According to r2SCAN+rVV10, a film of C (100) (Fd3̄m) on RuGe (100) (P2₁3) has a work of separation of 3.67 J/m², a shortest distance across of 1.91 Å and an interface dipole of 1.46 eV.